Simulation summary

| crystal | space group | method | result |
|---|---|---|---|
| monoclinic CsRb2PuI8 | #10 | r2SCAN+rVV10 | V/N 43 A^3/atom |
| C17H14O5S | P-1 | r2SCAN+rVV10 | minimum carbon–hydrogen bond distance d_min 1.08 Å; minimum carbon–oxygen bond distance d_min 1.21 Å; smallest carbon–carbon separation d_min 1.36 Å; minimum oxygen–sulfur bond distance d_min 1.43 Å |
| tetragonal Y2Ni3IrAs4 | #115 | r2SCAN meta-GGA | Y 4d projected DOS at the Fermi level (states/eV per Y atom) 0.36; Ni 3d projected DOS at the Fermi level (states/eV per Ni atom) 0.51; Ir 5d projected DOS at the Fermi level (states/eV per Ir atom) 0.82; As 4s projected DOS at the Fermi level (states/eV per As atom) 0.029; As 4p projected DOS at the Fermi level (states/eV per As atom) 0.21 |
| CaMnN2 | Pnma | r2SCAN meta-GGA | total magnetic moment per atom 0.0 μB/atom |
| monoclinic Sr2PtGa | #11 | r2SCAN meta-GGA | EFG V_zz (Ga) 4.53 ×10²¹ V/m²; η of the EFG at Ga 0.59; absolute value of the nuclear quadrupole coupling constant of gallium 18.7 MHz; highest zero-field quadrupole resonance frequency of the Ga nuclei 9.89 MHz |
| trigonal SrPaNbO6 | #163 | r2SCAN meta-GGA | valence-band separation E_v1 − E_v2 0.01 eV |
| orthorhombic MoPd2Si3 | #26 | r2SCAN meta-GGA | ħω_p (intraband, unscreened) 3.43 eV; minimum unscreened plasma energy over polarizations 2.17 eV; lowest bulk plasmon energy 19.91 eV; solar absorptance α_s (opaque) 53 %; T_vis of a 10 nm film 25 %; width of the energy range where the principal components of Re ε differ in sign 0.00 eV |
| tetragonal BaPt2GaGe | #107 | r2SCAN meta-GGA | absorption cross section per unit volume of a small sphere in water from 400 to 700 nm 27 μm²/μm³; absorption cross section per unit volume of a small sphere in water from 700 to 1350 nm 7.1 μm²/μm³ |